With SOGGA, we obtain for Co2Pt5Ni3 in C2/m (remark: doubtful: it includes the strain energy of another functional's geometry) a formation energy of -0.1 eV atom⁻¹.
With MACE-MPA-0 (machine-learned potential), we obtain for trigonal SrGeTeO6 in P312 a formation energy of -2.0 eV atom⁻¹.
Calculations on YAgAl4Ge2 in R-3m with DFT-LDA (remark: doubtful: it includes the strain energy of another functional's geometry) yield a formation energy of -0.3 eV atom⁻¹.
Calculations on tetragonal Ir2Ni3Pt9Ag2 in I4/mmm with DFT (PBEsol) yield a formation energy of 0.0 eV atom⁻¹.
Calculations on tetragonal Ti4FePd3 in P4/mmm with HSE06 hybrid DFT (remark: doubtful: it includes the strain energy of another functional's geometry) yield a formation energy of -0.4 eV atom⁻¹.
Calculations on cubic Ba2MgSeO6 in Fm-3m with SevenNet-l3i5 (machine-learned potential) yield a formation energy of -2.0 eV atom⁻¹.
With r²SCAN+D3(BJ), we obtain for tetragonal Ca2CuO2Cl2 in I4/mmm (remark: doubtful: it includes the strain energy of another functional's geometry) a formation energy of -2.4 eV atom⁻¹.
Calculations on tetragonal Sc6Pd4CuAg in I4/mmm with r2SCAN meta-GGA yield a formation energy of -0.7 eV atom⁻¹.
With r²SCAN+SOC, we obtain for rhombohedral BaZn2Al in R-3m (remark: doubtful: it includes the strain energy of another functional's geometry) a formation energy of -0.2 eV atom⁻¹.
Calculations on monoclinic Mn3CuFe2Ge6 in C2/m with PET-OMat-S (machine-learned potential) yield a formation energy of -0.1 eV atom⁻¹.
With PET-MAD-S 1.6 (machine-learned potential), we obtain for tetragonal SrAg2SbAs in P4/nmm a formation energy of -0.5 eV atom⁻¹.
Calculations on orthorhombic Ag7AuAl6 in Amm2 with DFT (PBEsol) yield a formation energy of -0.1 eV atom⁻¹.
Calculations on Sc4SbTeSeS in P2/m with LAK (remark: doubtful: it includes the strain energy of another functional's geometry) yield a formation energy of -1.4 eV atom⁻¹.
With HSE06 hybrid DFT, we obtain for orthorhombic SrGeOSe2 in P212121 a formation energy of -1.6 eV atom⁻¹.
Calculations on tetragonal Hf2Ru in P4/mmm with r²SCAN+SOC (remark: doubtful: it includes the strain energy of another functional's geometry) yield a formation energy of -0.5 eV atom⁻¹.
Calculations on tetragonal VCo3Ga2 in P4/mmm with DFT (PBEsol) yield a formation energy of -0.3 eV atom⁻¹.